## CsNi2Se3 (R-3m)
r2SCAN+rVV10 results
lowest optical vibration: 50 cm⁻¹
highest vibration at Γ, with the longitudinal shift: 294 cm⁻¹

## PdAs2 (C2/c)
r2SCAN+rVV10 results
lowest optical vibration: 81 cm⁻¹
highest vibration at Γ, with the longitudinal shift: 270 cm⁻¹

## hexagonal N3Na (P6/mmm, no. 191)
DFT-r2SCAN results
lowest optical vibration: 18 cm⁻¹
highest vibration at Γ, without the longitudinal shift: 2136 cm⁻¹
root-mean-square frequency of the vibrations: 733 cm⁻¹

## Te3O7 (P-1)
r2SCAN+rVV10 results
lowest optical vibration: 77 cm⁻¹
highest vibration at Γ, with the longitudinal shift: 854 cm⁻¹
total width of the hyperbolic ranges: 538 cm⁻¹

## AgCO2 (C2/m)
r2SCAN+D4 results
lowest optical vibration: 55 cm⁻¹
highest vibration at Γ, with the longitudinal shift: 1683 cm⁻¹
total width of the hyperbolic ranges: 277 cm⁻¹
lowest polar vibration: 70 cm⁻¹

## TlPbBr2Cl (Cmcm)
r2SCAN+rVV10 results
lowest optical vibration: 24 cm⁻¹
highest vibration at Γ, with the longitudinal shift: 221 cm⁻¹
total width of the hyperbolic ranges: 119 cm⁻¹
lowest polar vibration: 36 cm⁻¹

## tetragonal Br6CuRb2Rh (I4, no. 79)
r2SCAN+rVV10 results
lowest optical vibration: 49 cm⁻¹
highest vibration at Γ, with the longitudinal shift: 235 cm⁻¹
frequency of Cu in step with its own copies: 101 cm⁻¹

## Rb2ThF6 (P-62m)
r2SCAN+rVV10 results
lowest optical vibration: 56 cm⁻¹
highest vibration at Γ, with the longitudinal shift: 447 cm⁻¹
total width of the hyperbolic ranges: 171 cm⁻¹

## orthorhombic K2PdTe (Cmcm, no. 63)
r2SCAN+rVV10 results
lowest optical vibration: 51 cm⁻¹
highest vibration at Γ, with the longitudinal shift: 196 cm⁻¹

## RbTlP2Se6 (Imm2)
r2SCAN+rVV10 results
lowest optical vibration: 19 cm⁻¹
highest vibration at Γ, with the longitudinal shift: 513 cm⁻¹
frequency of Tl in step with its own copies: 36 cm⁻¹

## tetragonal AlF5K2 (P4/mmm, no. 123)
r2SCAN+rVV10 results
lowest optical vibration: 103 cm⁻¹
highest vibration at Γ, with the longitudinal shift: 706 cm⁻¹
total width of the hyperbolic ranges: 241 cm⁻¹
lowest polar vibration: 103 cm⁻¹

## monoclinic NbO5Ta (Cm, no. 8)
r2SCAN+D4 results
lowest optical vibration: 98 cm⁻¹
highest vibration at Γ, with the longitudinal shift: 1003 cm⁻¹
total width of the hyperbolic ranges: 807 cm⁻¹
lowest polar vibration: 98 cm⁻¹

## TlCNO (Ima2)
r2SCAN+rVV10 results
lowest optical vibration: -43 cm⁻¹
highest vibration at Γ, with the longitudinal shift: 2110 cm⁻¹

## tetragonal BMg3N3 (P4/mmm, no. 123)
r2SCAN+rVV10 results
lowest optical vibration: 152 cm⁻¹
highest vibration at Γ, with the longitudinal shift: 1834 cm⁻¹
total width of the hyperbolic ranges: 427 cm⁻¹

## monoclinic Cl6Li2NaTl (C2/m, no. 12)
r2SCAN+rVV10 results
lowest optical vibration: 73 cm⁻¹
highest vibration at Γ, with the longitudinal shift: 370 cm⁻¹
total width of the hyperbolic ranges: 218 cm⁻¹
lowest polar vibration: 92 cm⁻¹

## monoclinic I4OTaTl (C2/m, no. 12)
r2SCAN+rVV10 results
lowest optical vibration: -44 cm⁻¹
highest vibration at Γ, with the longitudinal shift: 551 cm⁻¹